Computed values

(11-20)-oriented rhombohedral SnGeSeTe surface (space group R3m), 6.4 Å film by GGA-PBE -> E_vac − E_CBM 4.18 eV
Si by PET-OMat-S (machine-learned potential) -> bulk modulus B 86 GPa; vs experimental value: bulk modulus 99 GPa (experimental reference value)
tetragonal RbZn4As3 (space group P4/mmm), neutral V_As center (4-fold site), 32-atom cell by GGA-PBEsol -> mean outward relaxation of the nearest neighbours around the defect -0.194 angstrom, maximum host-atom displacement Δr_max 0.198 angstrom
paraguanajuatite (Bi2Se3), atomically thin sheet, 2 layers by PBE+D3(BJ) -> E_vac − E_CBM 5.10 eV
monoclinic SiGe7 (space group Cm), neutral V_Ge center (site 5 of 7), 32-atom cell, Ge-rich by PET-OMAD-S (machine-learned potential) -> formation energy 2.27 eV
monoclinic NbSnS4 (space group C2/m) by GGA-PBE -> DOS within ~0.2 eV of E_F 0.404 states/eV per atom
ScZnAlO4 (space group R3m), In substituting for Zn, under -3% of biaxial strain in the (0001) plane (on the ordered crystal's own axes), 1 in 4 by r²SCAN -> ΔE_sub 2.29 eV
SrPb2Sn3O6, sheet by WC (remark: doubtful) -> E_vac − E_CBM 1.23 eV
C15 TaCo2 by RPBE -> DOS within ~0.4 eV of E_F 1.440 states/eV per atom, spin polarization near the Fermi level -13.97 %, largest atomic spin magnetic moment 0.361 μB
(010)-oriented orthorhombic Ga2AlAsSb2 surface (space group Imm2), 4.3 Å film by PBE+D3(BJ) (remark: doubtful: it includes the strain energy of another functional's geometry) -> surface energy per unit area 0.60 J m⁻²
WMoIn2As2 (space group C2/m), (100) surface, 9.3 Å film by r²SCAN (remark: doubtful: it includes the strain energy of another functional's geometry) -> surface energy per unit area 0.19 J m⁻²
HgSbSe2S, atomically thin sheet by GGA-PBE -> m_h* (harmonic average over directions) 0.270 m_0